Task: estimate the DFT-r2SCAN result for an O atom (bonded to 2 In and 2 Ga; 3.59 Å from the defect) at interstitial H (charge -1; as a hydroxyl; nearest metals Ga at 2.5 Å, In at 2.6 Å, Zn at 2.8 Å, Zn at 2.9 Å and In at 3.1 Å) in amorphous InGaZnO4 (remark: such values missed their lab check; a learned potential made the glass; it may ionize in a larger cell; metals trap two of the electrons, and in HSE06 such forms are almost never as stable as charge +1).
Answer: ¹⁷O NMR quadrupolar coupling parameter C_Q 2.52 MHz and quadrupole asymmetry parameter η 0.69